Computed values

With DFT (r2SCAN), we obtain for orthorhombic NbSi4W (space group Amm2) (biaxially strained by +2.4% in the (010) plane) a unit-cell parameter a of 4.145 Å, a b-axis lattice constant of 3.242 Å, a cell parameter along the c axis of 13.08 Å, a ρ of 7.348 g/cm3, an average nearest-neighbor distance of 2.620 Å and a shortest Si–neighbor distance in the first coordination shell of 2.585 Å. Calculations on tetragonal HfO6Pb2Ti (space group I4mm) with DFT-PBEsol yield a frequency of the lowest Γ-point optical mode (negative values denote imaginary frequencies) of -31.15 cm-1. With LDA (VWN), we obtain for cubic metallic silver (space group Fm-3m) an electronic DOS in a window of about ±0.2 eV centered on the Fermi energy of 0.276 states/eV per atom and a ⟨v_F⟩ of 13.87 10⁵ m/s. With B3LYP, we obtain for tetragonal GeO4Ti (space group P-4m2) a calculated band-gap energy of 3.98 eV. With DFT-PBE, we obtain for cubic nickel monoaluminide (space group P2_13) an electronic DOS in a window of about ±0.2 eV centered on the Fermi energy of 0.313 states/eV per atom. With DFT-PBEsol, we obtain for hexagonal AsCl2NaSr2 (space group P-6m2) a ΔH_f of -1.61 eV atom⁻¹. Calculations on Sn2Si3C4Ge (space group R3m) (+1% biaxial strain in the (0001) plane) with DFT (LDA) yield a calculated band-gap energy of 0.00 eV. Calculations on orthorhombic CGe9 (space group Imm2) with PBE+rVV10L (remark: doubtful) yield an electronic DOS in a window of about ±0.2 eV centered on the Fermi energy of 0.057 states/eV per atom.